Calculated properties

r²SCAN+rVV10 predicts that AlMe2Cl adsorbed on InP(100)-(2×2), ending in P dimers with one H each (coverage 0.72 per nm², reacted: split into AlCH3Cl (on P) and CH3 (on P), 1 Al-C bond opened) (remark: not checked against measurements; counts from the monomer, though the vapour can be largely dimers; other products may be lower) has a reactive adsorption energy relative to the gas-phase molecule (negative = exothermic) of -2.14 eV.

DD-PBE0 gives an interstitial N2 molecule in amorphous Ga2O3 (mean over sites beside voids, Fermi level at the conduction band minimum, against N2 gas) (remark: a learned potential made the glass; not checked against measurements; without dispersion) a defect formation energy E^f[X^q] for q = 0 of 1.08 eV.